Simulation summary

## KYbAu2Sb2 (space group P-3m1)
r2SCAN+rVV10 results
mass density: 8.50 g/cm³
formation energy ΔEcp relative to the most competing phases: -35 meV/atom
cohesive energy Ec: 3.46 eV/atom
electronic DOS g(EF): 0.91 per eV per atom

## Rh-Au-Al compound RhAuAl₄ (space group I4₁/amd, no. 141)
DFT (r2SCAN) results
mass density: 6.48 g/cm³
formation energy ΔEcp relative to the most competing phases: 72 meV/atom
cohesive energy Ec: 4.48 eV/atom
electronic DOS g(EF): 0.38 per eV per atom